r²SCAN predicts that CaAl7 in Fm-3m has an absorption cross section per unit volume of a small sphere in water from 400 to 700 nm of 5.3 μm²/μm³ and an absorption cross section per unit volume of a small sphere in water from 700 to 1350 nm of 1.9 μm²/μm³.